BN (Fmm2), (010) surface by r2SCAN+rVV10 → electron affinity χ from a semilocal functional 1.89 eV, ionization energy (IE) calculated with a semilocal XC functional 5.85 eV; vs measured: BN (cubic, F-43m): electron affinity -0.3 eV
Cd6ClHS7Zn (Cm, No. 8), (010) slab by r2SCAN+rVV10 → electron affinity χ from a semilocal functional 4.26 eV, ionization energy (IE) calculated with a semilocal XC functional 6.05 eV
AlAuB4Cd4F28 (P-1, No. 2), (001) slab by r2SCAN+rVV10 → electron affinity χ from a semilocal functional 8.85 eV, ionization energy (IE) calculated with a semilocal XC functional 11.03 eV
La4O4SeS2 (Amm2), (100) surface by r2SCAN+rVV10 (remark: a learned potential puts a cut that couldn't be used 0.10 J/m² lower) → electron affinity χ from a semilocal functional 2.45 eV, ionization energy (IE) calculated with a semilocal XC functional 4.96 eV
Al3As4GaGe4O24 (P-3, No. 147), (0001) slab by r2SCAN+rVV10 (remark: about 1.2 eV less on a face of like energy) → electron affinity χ from a semilocal functional 6.17 eV, ionization energy (IE) calculated with a semilocal XC functional 9.52 eV
Ag2Al2S3Se (C2, No. 5), (001) slab by r2SCAN+rVV10 (remark: from the mean of two faces 0.4 eV apart) → electron affinity χ from a semilocal functional 3.89 eV, ionization energy (IE) calculated with a semilocal XC functional 6.19 eV
zirconium trisulfide (P21/m, No. 11), (001) slab by r2SCAN+rVV10 → electron affinity χ from a semilocal functional 4.87 eV, ionization energy (IE) calculated with a semilocal XC functional 6.25 eV
ClGaHgS2 (Pnnm, No. 58), (010) slab by r2SCAN+rVV10 → electron affinity χ from a semilocal functional 5.57 eV, ionization energy (IE) calculated with a semilocal XC functional 7.16 eV
Cs2F24K6Rb6Si4Te3 (R-3m, No. 166), (0001) slab by DFT (r2SCAN) (remark: about 0.8 eV more on a face of like energy) → electron affinity χ from a semilocal functional -0.07 eV, ionization energy (IE) calculated with a semilocal XC functional 2.63 eV
C4CoLiO4 (P-43m, No. 215), (110) slab by r2SCAN+rVV10 → electron affinity χ from a semilocal functional 2.11 eV, ionization energy (IE) calculated with a semilocal XC functional 6.54 eV
Mg2P4SiSn (I-4, No. 82), (110) slab by r2SCAN+rVV10 → electron affinity χ from a semilocal functional 3.83 eV, ionization energy (IE) calculated with a semilocal XC functional 5.74 eV
NiVTcO7 (P-3), (0001) surface by r2SCAN+U+rVV10 → electron affinity χ from a semilocal functional 6.54 eV, ionization energy (IE) calculated with a semilocal XC functional 8.83 eV
BeTe4Zn3 (P-43m, No. 215), (110) slab by r2SCAN+rVV10 → electron affinity χ from a semilocal functional 3.12 eV, ionization energy (IE) calculated with a semilocal XC functional 5.40 eV